Calculated properties

Calculations on K3ZrBBr10 (space group R3m) with HSE yield a calculated band-gap energy of 3.86 eV. With HSE, we obtain for LiAl(SO4)2 (space group P1) a calculated band-gap energy of 8.40 eV. Calculations on UNa2F6 (space group P-3) with r2SCAN+U yield a calculated Eg (direct) of 2.07 eV. Calculations on BeB2S4 (space group I-4) with r²SCAN yield a formation energy of -0.67 eV/atom. Calculations on Zr2ScP3 (space group P-3m1) with r²SCAN yield a formation energy of -1.60 eV/atom. Calculations on Bi4Hg3Ba3 (space group I-43d) with GGA-PBE yield a total magnetic moment per atom of 0.00 μB per atom. With r²SCAN, we obtain for TlAuGd (space group F-43m) a maximum local magnetic moment of 7.19 μ_B, a magnetization of 1.14 T, a magnitude of the spin polarisation of the Fermi-level density of states of 72 % and an E(lowest non-FM order) − E(FM) of 25 meV per magnetic atom. With HSE, we obtain for Sc2ClF5 (space group Imm2) a calculated Eg (direct) of 6.26 eV. With r2SCAN+rVV10, we obtain for CaSrN (space group R3m) a total magnetic moment per atom of 0.00 μB per atom. Calculations on CoLa2Ge3 (space group P6/mmm) with GGA-PBE yield a total magnetic moment per atom of 0.00 μB per atom. With r²SCAN, we obtain for ZnLu2BaO5 (space group I4/mcm) a volumetric mass density of 8.95 g/cm^3, an energy above the lowest-energy combination of other phases of 55 meV per atom and an energy of cohesion of 6.03 eV/atom. Experimentally, Na3AsS3 (P213) has a density of 2.47 g/cm³. Calculations on Na3AsS3 (space group Pm-3m) with r2SCAN+rVV10 yield a volumetric mass density of 2.60 g/cm^3, an energy above the lowest-energy combination of other phases of 263 meV per atom, an energy of cohesion of 3.00 eV/atom and an electronic DOS g(EF) of 0.01 per eV per atom. With r2SCAN+rVV10, we obtain for CrMn4S5 (space group Cmc21) a formation energy of -0.99 eV/atom. Measurements on Sm2O3 (cubic, Ia-3) find a band gap of 5.0 eV. With HSE, we obtain for Sm2O3 (space group P6322) (remark: 4f levels left out) a calculated band-gap energy of 3.84 eV. With r2SCAN+rVV10, we obtain for TaTlSe3 (space group P63mc) a total magnetic moment per atom of 0.00 μB per atom. Calculations on Pd2MnF6 (space group P-31m) with PBE0 yield a calculated band-gap energy of 3.59 eV.